[LDA on r²SCAN+rVV10 geometries] a free-standing (001) film of 6 cation layers cut from monoclinic (P21/c) Hf0.5Zr0.5O2, Hf and Zr in alternate planes, 2×1 cell, bare, doped with 1 Ce for Hf per 53 Å² cell, dopants in the second cation layer at the face with the lower vacuum level before doping (remark: not checked against measurements): doping energy per Ce atom, fluorite CeO2 source and m-HfO2 sink = 0.605 eV per Ce, ΔE_vac(doped) − ΔE_vac(undoped), both taken as the originally higher-E_vac face minus the originally lower one = 0.00 eV